Simulation summary

crystal, space group, method, remark, polycrystalline shear wave velocity [km/s], elastic-constant Debye temperature T_D [K]
Y3Zr3SbAs5, Cm, PET-MAD-S 1.6 (machine-learned potential), -, 3.048, 353.8
ordered KTe0.5Se1.5, "Cc, monoclinic", r2SCAN, doubtful: it relaxed to a cell whose proportions differ from the given one's by over 8%, 1.434, 144.7